At the DD-PBE0 on HSE06 geometries level, a defect pair of K in an interstitial position and a B-on-Si substitution in alpha-quartz O2Si (charge +1, spin 1/2, about C1 symmetry) shows a total boron spin population of 0.00 electrons, a total potassium spin population of 0.00 electrons, a total oxygen spin population of 1.01 electrons and a total silicon spin population of 0.00 electrons.
At the PBEsol on HSE06 geometries level, a vanadium-on-B substitution in cubic BN (charge 0, spin 1, about Td symmetry) shows a total boron spin population of 0.15 electrons, a total nitrogen spin population of 0.12 electrons and a total vanadium spin population of 1.72 electrons.
At the r²SCAN on HSE06 geometries level, a defect pair of a Mn-on-Ga substitution and a B-on-Ga substitution in wurtzite GaN (P63mc, #186) (charge -1, spin 5/2, about C1 symmetry) shows a total boron spin population of 0.01 electrons, a total gallium spin population of 0.12 electrons, a total manganese spin population of 4.49 electrons and a total nitrogen spin population of 0.38 electrons.
According to DFT-HSE06, a defect pair of a Sc-on-Si substitution and a B-on-Si substitution in 4H-CSi (4H polytype, charge -1, spin 1/2, on the hexagonal site of Si and the quasi-cubic site of Si, about Cs symmetry) has a total boron spin population of -0.01 electrons, a total carbon spin population of 0.87 electrons, a total scandium spin population of 0.11 electrons and a total silicon spin population of 0.03 electrons.